Calculated properties

We ran r²SCAN+rVV10//rev-vdW-DF2 on SiH3Br adsorbed on tetragonal MoSi2(110) with mixed Mo/Si termination (remark: the same calculation in rev-vdW-DF2 missed its lab check on binding energies) and found that its G_ads (harmonic), 10 Pa, 200 °C is -0.58 eV, its G_ads (harmonic), 10 Pa, 300 °C is -0.33 eV and its G_ads (harmonic), 10 Pa, 400 °C is -0.09 eV.
We ran PBEsol on HSE06 geometries on the Se(Si)–Ge(Si) pair in Si (charge +1, spin 1/2, about C3v symmetry, nucleus: Se with 3 Si at 2.49 to 2.51 Å and 1 Ge at 2.66 Å, part of the defect, 2.66 Å from the atom with the most spin) (remark: probably depends on the cell's size) and found that its Voronoi atomic spin population ρ is 0.039 electrons.
When gaseous BCl2(NiPr2) (name: dichloro(diisopropylamino)borane) is calculated with G0W0@ωB97X-D3(BJ)//ωB97X-D3(BJ), the vertical ionization energy from occupied level 7 (counted from the HOMO, degenerate levels as one) is 12.7 eV, the vertical ionization energy from occupied level 8 (counted from the HOMO, degenerate levels as one) is 12.9 eV, the vertical ionization energy from occupied level 9 (counted from the HOMO, degenerate levels as one) is 13.2 eV, the vertical ionization energy from occupied level 10 (counted from the HOMO, degenerate levels as one) is 14.0 eV, the vertical ionization energy from occupied level 11 (counted from the HOMO, degenerate levels as one) is 14.0 eV and the vertical ionization energy from occupied level 12 (counted from the HOMO, degenerate levels as one) is 14.5 eV.
We ran LAK ΔSCF on r²SCAN geometries on a Ga atom (neighbours O at 1.87, 1.89, 1.95 and 2.12 Å; H at 1.73 Å; nearest metal Zn at 2.69 Å; 1.73 Å from the defect) at an O vacancy holding one H (charge +1; as H on metal; the missing O was bonded to 2 Ga and 1 Zn; nearest metals Zn at 1.9 Å, Ga at 2.0 Å, Ga at 2.4 Å, Zn at 3.2 Å and Ga at 3.3 Å) in non-crystalline Ga-Zn oxide of metal composition Ga:Zn = 1:2 (remark: not checked against measurements; a learned potential made the glass; without the cell's charged background, about 0.2 eV higher per unit of positive charge) and found that its Ga 2p BE shift vs. mean Ga BE of the defect-free film is 0.50 eV.
When the etch step *Ga + *NH + HF(g) + NH3(g) → *Ga-F + *NH-H + NH3(g) (HF splitting its H-F bond over Ga and NH, with NH3 as the proton's relay) on GaN(10-10) with each surface Ga terminated by one F and each surface N by one H (lateral cell size: 0.99 nm²) is calculated with transition-state theory on RPBE//r²SCAN+rVV10 (remark: not checked against measurements; a barrierless path may exist; a higher saddle may lie on the way; the products lie above the transition state; the saddle covers only a later part of the step), the log10(k/s⁻¹) for barrier crossing from the start of the reaction path at 25 °C is -13.6 and the log10(k/s⁻¹) for barrier crossing from the start of the reaction path at 250 °C is -2.4.
We ran transition-state theory with Eckart tunneling on ωB97M-V//ωB97X-D3(BJ) on the gas-phase reaction Hf(MeCp)2(CH3)2 + Si(O)(OSiH3)2 → Hf(OSi(OSiH3)2(cyclo[C(CH3)CHCHCHCH]))(MeCp)(CH3)2 (second reactant: a molecular model of a silanone, which is an Si=O; surface modeled: silica) (remark: not checked against measurements; a lower saddle may exist) and found that its log₁₀ reaction probability per collision (100 °C, high-pressure limit) is -11.1, its log₁₀ reaction probability per collision (200 °C, high-pressure limit) is -10.5, its log₁₀ reaction probability per collision (300 °C, high-pressure limit) is -10.1 and its log₁₀ reaction probability per collision (400 °C, high-pressure limit) is -9.8.
We ran r²SCAN+rVV10//rev-vdW-DF2 on the reaction Ru(CH3)Cp(CO)2* + H* → RuCp(CO)2* + CH4* on Ru(0001) precovered with 10.1 H per nm² (periodic surface cell of 1.59 square nanometres) (remark: the same calculation in rev-vdW-DF2 missed its lab check on clean surfaces' barriers; the search may have missed a lower arrangement of the layer) and found that its activation energy relative to the separately adsorbed reactants is 1.27 eV.
We ran PBE0-D3(BJ)//ωB97X-D3(BJ) on the gas-phase protolysis AlH(CH3)2 + CH3C(O)OH → AlH(CH3C(O)O)(CH3) + CH4 (remark: the same calculation in ωB97M-V missed its lab check on activation energies) and found that its enthalpy barrier at 298 K with respect to the free reactants on the singlet potential energy surface is -92.3 kJ/mol.